Calculated properties

crystal; case; method; remark; RA_doped − RA_clean [fΩ m²]; Sharvin-corrected specific resistance [fΩ m²]; ⟨R⟩, average electron reflection probability [%]; ballistic Landauer conductance per unit area [×10¹⁵ S/m²]
nickel at a Σ3 (112)[1-10] symmetrical tilt grain boundary in face-centered cubic rhodium; substituting for Rh, 1.41 solute atoms per nm²; LDA + Landauer transport; "the same calculation in r2SCAN missed its lab check on pure metals' clean boundaries; what a magnetic solute adds depends strongly on the functional; the functionals differ on the solute's moment; may not be converged; its magnetic state is unsure"; 0.009; 0.393; 47.4; 1.208